B1 Ga4 N1 P4 (R3m) was studied in DFT-PBEsol, where its formation enthalpy equals -0.2 eV per atom.